Simulation summary

When As(N)-As(N) in wurtzite GaN (charge +1, spin 1/2, about Cs symmetry, nucleus: Ga with 3 N at 1.92 Å and 1 As at 2.34 Å, 2.34 Å from the atom with the most spin, mean of 2 alike) is calculated with HSE06 hybrid DFT (remark: the isotropic part lacks core polarization), the ⁶⁹Ga isotropic hyperfine coupling is 108 MHz and the b(⁶⁹Ga) (axial hf term, A∥ = a + 2b) is 26.3 MHz. When Zn(Ga)-Zr(Ga) in monoclinic Ga2O3 (charge +1, spin 1/2, on the Ga site with 4 O at a mean 1.84 Å and the Ga site with 6 O at a mean 2.00 Å, about C1 symmetry, nucleus: Ga with 6 O at 1.92 to 2.06 Å, 2.02 Å from the atom with the most spin) is calculated with PBEsol on HSE06 geometries (remark: the isotropic part lacks core polarization), the ⁶⁹Ga isotropic hyperfine coupling is -42.7 MHz and the b(⁶⁹Ga) (axial hf term, A∥ = a + 2b) is -0.18 MHz. We ran DD-PBE0 on HSE06 geometries on O on P's site next to Te on P's site in zinc-blende GaP (space group F-43m) (charge +1, spin 1/2, about C1 symmetry, nucleus: Ga with 3 P at 2.36 to 2.37 Å, with the most spin) (remark: this charge is never the stable one; the isotropic part lacks core polarization) and found that its ⁶⁹Ga isotropic hyperfine coupling is 1453 MHz and its b(⁶⁹Ga) (axial hf term, A∥ = a + 2b) is 74.3 MHz. We ran HSE06 hybrid DFT on the point defect W(i) in cubic GaAs (charge +1, spin 1/2, about C3v symmetry, nucleus: Ga with 4 As at 2.44 to 2.46 Å, 4.73 Å from the atom with the most spin, mean of 3 alike) (remark: the isotropic part lacks core polarization) and found that its ⁶⁹Ga isotropic hyperfine coupling is 19.9 MHz and its b(⁶⁹Ga) (axial hf term, A∥ = a + 2b) is 1.44 MHz. When Ga(Mg)-Na(Mg) in rocksalt MgO (charge -1, spin 1/2, about C2v symmetry, nucleus: Ga with 6 O at 2.08 to 2.29 Å, part of the defect and with the most spin) is calculated with HSE06 hybrid DFT (remark: this charge is never the stable one; the isotropic part lacks core polarization), the ⁶⁹Ga isotropic hyperfine coupling is 8075 MHz and the b(⁶⁹Ga) (axial hf term, A∥ = a + 2b) is 5.55 MHz.